First-principles data

Compound; System; Theory; Remark; Result
amorphous InGaZnO_x (In/Ga/Zn molar ratio 1/3/2); O atom (neighbours Ga at 1.80 Å (which has 4 O), Zn at 1.94 Å (4 O), Zn at 1.98 Å (4 O)), defect-free quenched configuration #8, spectral broadening 1 eV, measured ZnO peak used as the energy calibration standard; r2SCAN with a full core hole; "such values missed their lab check; a learned potential made the glass"; "oxygen K-edge photoabsorption onset (defined by σ reaching 0.25 Mb) 532.14 eV; O K-edge XAS centroid (528–548 eV) 538.46 eV; O K-edge XAS peak position (1st of 2 peaks) 535.4 eV; position of the 2nd of 2 oxygen K-edge absorption peaks 543.4 eV"
amorphous InGaZnO4 of low density (5.24 g/cm³); hydroxyl's O at interstitial H (charge +1); LAK with a full core hole on r2SCAN geometries; "such values missed their lab check; a learned potential made the glass; some sites aren't minima in HSE06; some sites include a lasting rearrangement of the glass"; "36-site average of the O K-shell photoabsorption threshold E_th (0.25 Mb crossing, 1 eV smearing, calibrated to the experimental ZnO peak position) 533.42 eV; 36-site minimum of the O K-shell photoabsorption threshold E_th (0.25 Mb crossing, 1 eV smearing, calibrated to the experimental ZnO peak position) 532.70 eV; onset energy E_onset of the O K absorption edge at 0.25 Mb (largest of 36 site values, 1 eV broadening, calibrated against the measured ZnO peak) 534.27 eV; site-to-site variation in the oxygen K-edge onset (1σ, 36 sites) 0.41 eV; site-averaged oxygen K-edge X-ray absorption onset for the 5 atoms bound to 1 gallium and 1 zinc (taken at 0.25 Mb after 1 eV broadening and calibration to the experimental peak of ZnO) 533.77 eV; 4-site average of the K-shell photoabsorption threshold E_th of O in 2-fold In coordination (0.25 Mb crossing, 1 eV smearing, calibrated to the experimental ZnO peak position) 532.92 eV"
amorphous InGaZnO_x (In/Ga/Zn molar ratio 3/1/1); O atom (neighbours In at 2.06 Å (which has 5 O), In at 2.12 Å (6 O), In at 2.17 Å (7 O)), defect-free quenched configuration #7, spectral broadening 1 eV, measured ZnO peak used as the energy calibration standard; r2SCAN with half a core hole; "such values missed their lab check; a learned potential made the glass"; "oxygen K-edge photoabsorption onset (defined by σ reaching 0.25 Mb) 531.31 eV; O K-edge XAS centroid (528–548 eV) 538.45 eV; O K-edge XAS peak position (1st of 2 peaks) 533.2 eV; position of the 2nd of 2 oxygen K-edge absorption peaks 538.5 eV"
amorphous In-Zn oxide (In:Zn = 1:5); O atom (neighbours Zn at 1.99 Å (which has 4 O), Zn at 2.02 Å (4 O), Zn at 2.05 Å (4 O), Zn at 2.20 Å (4 O)), defect-free, quenched sample 5, 1 eV broadening, energy scale calibrated to ZnO's measured peak; r2SCAN with a full core hole; "such values missed their lab check; a learned potential made the glass"; "oxygen K-edge photoabsorption onset (defined by σ reaching 0.25 Mb) 531.70 eV; O K-edge XAS centroid (528–548 eV) 538.10 eV; O K-edge XAS peak position (1st of 3 peaks) 535.1 eV; position of the 2nd of 3 oxygen K-edge absorption peaks 537.4 eV; energy of the 3rd of 3 absorption maxima at the oxygen K edge 544.0 eV"
non-crystalline Ga-Zn oxide of metal composition Ga:Zn = 1:1; O atom (neighbours Ga at 1.86 Å (which has 4 O), Ga at 1.90 Å (4 O), Ga at 1.90 Å (4 O)), defect-free quenched configuration #3, spectral broadening 1 eV, measured ZnO peak used as the energy calibration standard; r2SCAN with half a core hole; "such values missed their lab check; a learned potential made the glass"; "oxygen K-edge photoabsorption onset (defined by σ reaching 0.25 Mb) 533.08 eV; O K-edge XAS centroid (528–548 eV) 539.18 eV; O K-edge XAS peak position (1st of 2 peaks) 535.4 eV; position of the 2nd of 2 oxygen K-edge absorption peaks 538.6 eV"
non-crystalline Ga-Zn oxide of metal composition Ga:Zn = 2:1; "O atom (neighbours Ga at 1.76 Å (which has 4 O), Ga at 1.77 Å (4 O); 3.58 Å from the defect) at an O vacancy (charge +2; the missing O was bonded to 3 Ga and 1 Zn; nearest metals Ga at 2.4 Å, Ga at 2.4 Å, Ga at 2.5 Å, Zn at 2.7 Å and Zn at 3.0 Å), broadening of 1 eV, energy axis shifted so the ZnO peak matches experiment"; r2SCAN with a full core hole; "such values missed their lab check; a learned potential made the glass; includes a lasting rearrangement of the glass"; "oxygen K-edge photoabsorption onset (defined by σ reaching 0.25 Mb) 531.51 eV; O K-edge XAS centroid (528–548 eV) 538.56 eV; O K-edge XAS peak position (1st of 3 peaks) 534.3 eV; position of the 2nd of 3 oxygen K-edge absorption peaks 538.4 eV; energy of the 3rd of 3 absorption maxima at the oxygen K edge 546.1 eV"
non-crystalline In-Zn oxide of metal composition In:Zn = 1:2; "O atom (neighbours Zn at 1.96 Å (which has 4 O), In at 2.15 Å (5 O), In at 2.15 Å (4 O), Zn at 2.21 Å (5 O); 2.2 Å from the defect) at an O vacancy (charge +2; the missing O was bonded to 1 In and 3 Zn; nearest metals Zn at 2.0 Å, Zn at 2.1 Å, Zn at 2.5 Å, In at 2.8 Å and In at 2.9 Å), broadening of 1 eV, energy axis shifted so the ZnO peak matches experiment"; r2SCAN with a full core hole; "such values missed their lab check; a learned potential made the glass; includes a lasting rearrangement of the glass"; "oxygen K-edge photoabsorption onset (defined by σ reaching 0.25 Mb) 531.43 eV; O K-edge XAS centroid (528–548 eV) 538.35 eV; O K-edge XAS peak position (1st of 4 peaks) 532.9 eV; position of the 2nd of 4 oxygen K-edge absorption peaks 534.8 eV; energy of the 3rd of 4 absorption maxima at the oxygen K edge 537.1 eV; O K-edge NEXAFS peak position (4th of 4) 545.2 eV"
amorphous Ga-Zn oxide (Ga:Zn = 1:5); O atom (neighbours Zn at 1.94 Å (which has 4 O), Zn at 1.97 Å (5 O), Zn at 1.99 Å (4 O), Zn at 2.06 Å (4 O)), defect-free, quenched sample 6, 1 eV broadening, energy scale calibrated to ZnO's measured peak; r2SCAN with a full core hole; "such values missed their lab check; a learned potential made the glass"; "oxygen K-edge photoabsorption onset (defined by σ reaching 0.25 Mb) 532.38 eV; O K-edge XAS centroid (528–548 eV) 538.45 eV; O K-edge XAS peak position (1st of 4 peaks) 535.1 eV; position of the 2nd of 4 oxygen K-edge absorption peaks 538.2 eV; energy of the 3rd of 4 absorption maxima at the oxygen K edge 540.5 eV; O K-edge NEXAFS peak position (4th of 4) 546.3 eV"
amorphous InGaZnO_x (In/Ga/Zn molar ratio 1/1/2); O atom (neighbours Zn at 1.92 Å (which has 4 O), Zn at 1.97 Å (4 O), Zn at 2.01 Å (4 O), In at 2.29 Å (6 O)), defect-free quenched configuration #6, spectral broadening 1 eV, measured ZnO peak used as the energy calibration standard; r2SCAN with half a core hole; "such values missed their lab check; a learned potential made the glass"; "oxygen K-edge photoabsorption onset (defined by σ reaching 0.25 Mb) 531.85 eV; O K-edge XAS centroid (528–548 eV) 538.95 eV; O K-edge XAS peak position (1st of 2 peaks) 535.0 eV; position of the 2nd of 2 oxygen K-edge absorption peaks 543.3 eV"
non-crystalline In-Ga oxide of metal composition In:Ga = 2:1; "O atom (of a hydroxyl; neighbours In at 2.23 Å (which has 6 O), In at 2.26 Å (5 O); H at 0.971 Å; 0.97 Å from the defect) at interstitial H (charge +1; as a hydroxyl; nearest metals In at 2.6 Å, In at 2.6 Å, In at 2.8 Å, Ga at 2.8 Å and Ga at 3.0 Å), broadening of 1 eV, energy axis shifted so the ZnO peak matches experiment"; r2SCAN with half a core hole; "such values missed their lab check; a learned potential made the glass"; "oxygen K-edge photoabsorption onset (defined by σ reaching 0.25 Mb) 532.58 eV; O K-edge XAS centroid (528–548 eV) 539.40 eV; O K-edge XAS peak position (1st of 3 peaks) 534.5 eV; position of the 2nd of 3 oxygen K-edge absorption peaks 538.7 eV; energy of the 3rd of 3 absorption maxima at the oxygen K edge 545.9 eV"
non-crystalline In-Ga oxide of metal composition In:Ga = 3:1; mean spectrum of 8 random O atoms, defect-free quenched configuration #8, spectral broadening 1 eV, measured ZnO peak used as the energy calibration standard; r2SCAN with a full core hole; "such values missed their lab check; a learned potential made the glass"; "oxygen K-edge photoabsorption onset (defined by σ reaching 0.25 Mb) 531.67 eV; O K-edge XAS centroid (528–548 eV) 538.46 eV; O K-edge XAS peak position (1st of 2 peaks) 533.8 eV; position of the 2nd of 2 oxygen K-edge absorption peaks 539.1 eV"
amorphous InGaZnO_x (In/Ga/Zn molar ratio 4/1/1); "O atom (neighbours Ga at 1.89 Å (which has 4 O), Ga at 1.89 Å (4 O), In at 2.27 Å (5 O), In at 2.28 Å (6 O); 2.49 Å from the defect) at an O vacancy (charge +2; the missing O was bonded to 3 In and 1 Ga; nearest metals Ga at 2.3 Å, In at 2.6 Å, In at 2.6 Å, In at 2.6 Å and Zn at 2.7 Å), broadening of 1 eV, energy axis shifted so the ZnO peak matches experiment"; r2SCAN with half a core hole; "such values missed their lab check; a learned potential made the glass"; "oxygen K-edge photoabsorption onset (defined by σ reaching 0.25 Mb) 532.45 eV; O K-edge XAS centroid (528–548 eV) 539.01 eV; O K-edge XAS peak position (1st of 2 peaks) 535.1 eV; position of the 2nd of 2 oxygen K-edge absorption peaks 538.7 eV"
non-crystalline Ga-Zn oxide of metal composition Ga:Zn = 5:1; O atom (neighbours Ga at 1.84 Å (which has 4 O), Ga at 1.86 Å (4 O), Zn at 1.99 Å (4 O)), defect-free quenched configuration #4, spectral broadening 1 eV, measured ZnO peak used as the energy calibration standard; r2SCAN with a full core hole; "such values missed their lab check; a learned potential made the glass"; "oxygen K-edge photoabsorption onset (defined by σ reaching 0.25 Mb) 532.97 eV; O K-edge XAS centroid (528–548 eV) 538.75 eV; O K-edge XAS peak position (1st of 3 peaks) 535.1 eV; position of the 2nd of 3 oxygen K-edge absorption peaks 544.4 eV; energy of the 3rd of 3 absorption maxima at the oxygen K edge 546.9 eV"
amorphous InGaZnO_x (In/Ga/Zn molar ratio 5/1/3); O atom (neighbours In at 2.12 Å (which has 6 O), In at 2.24 Å (6 O), In at 2.24 Å (6 O), Zn at 2.48 Å (5 O)), defect-free quenched configuration #6, spectral broadening 1 eV, measured ZnO peak used as the energy calibration standard; LAK with a full core hole on r2SCAN geometries; "such values missed their lab check; a learned potential made the glass"; "oxygen K-edge photoabsorption onset (defined by σ reaching 0.25 Mb) 531.19 eV; O K-edge XAS centroid (528–548 eV) 537.89 eV; O K-edge XAS peak position (1st of 4 peaks) 532.9 eV; position of the 2nd of 4 oxygen K-edge absorption peaks 537.0 eV; energy of the 3rd of 4 absorption maxima at the oxygen K edge 538.9 eV; O K-edge NEXAFS peak position (4th of 4) 544.0 eV"
non-crystalline In-Ga oxide of metal composition In:Ga = 1:5; O atom (neighbours Ga at 1.89 Å (which has 4 O), Ga at 1.92 Å (4 O), Ga at 1.94 Å (4 O)), defect-free quenched configuration #4, spectral broadening 1 eV, measured ZnO peak used as the energy calibration standard; LAK with a full core hole on r2SCAN geometries; "such values missed their lab check; a learned potential made the glass"; "oxygen K-edge photoabsorption onset (defined by σ reaching 0.25 Mb) 533.19 eV; O K-edge XAS centroid (528–548 eV) 538.72 eV; O K-edge XAS peak position (1st of 3 peaks) 534.5 eV; position of the 2nd of 3 oxygen K-edge absorption peaks 538.8 eV; energy of the 3rd of 3 absorption maxima at the oxygen K edge 546.9 eV"
amorphous In-Ga-Zn oxide (In:Ga:Zn = 10:1:1); "O atom (of a hydroxyl; neighbours Zn at 1.93 Å (which has 5 O), In at 2.08 Å (6 O); H at 0.996 Å; 1.0 Å from the defect) at interstitial H (charge +1; as a hydroxyl; nearest metals In at 2.6 Å, In at 2.6 Å, Zn at 2.7 Å, In at 2.8 Å and In at 3.3 Å), 1 eV broadening, energy scale calibrated to ZnO's measured peak"; r2SCAN with half a core hole; "such values missed their lab check; a learned potential made the glass"; "oxygen K-edge photoabsorption onset (defined by σ reaching 0.25 Mb) 532.94 eV; O K-edge XAS centroid (528–548 eV) 540.45 eV; O K-edge XAS peak position (1st of 3 peaks) 535.8 eV; position of the 2nd of 3 oxygen K-edge absorption peaks 542.1 eV; energy of the 3rd of 3 absorption maxima at the oxygen K edge 543.7 eV"